With rev-vdW-DF2, we obtain for the band of the antisymmetric Ti-Cl stretch of Cl bonded to Ti (mixed with the bend of OH bonded to Hf and Ti; Hf-O stretch of OH bonded to Hf and Ti; the higher in wavenumber of 2 such; one mode per cell) at the reacting site after the step Hf-O-H* + TiCl4 → Hf-O-TiCl3* + HCl (earlier: HfCl4 binds at O-H and loses Cl as HCl, then H2O replaces the grafted group's Cl with OH, releasing HCl (three times)) on low-cristobalite SiO2(101) (single-silanol coverage: 4.9 nm⁻²) (1.6 nm² cell) (remark: such values missed their lab check in r2SCAN+rVV10; the product may have lower forms) a harmonic wavenumber of 480 cm-1.